Within one-shot HSE06 on r²SCAN+rVV10 orbitals and geometries, an unsupported (101) thin film of I41/amd anatase TiO2 with a thickness of 6 metal-atom layers (2×1, bare, 2 Sm for Ti and 1 O vacancy per cell (39 Å²), dopants in the cation layer just beneath the outermost one) (remark: the same calculation in r2SCAN+rVV10 missed its lab check) is found to have a Sm segregation energy relative to the central layer of the film, negative for favorable segregation of -0.218 eV per Sm.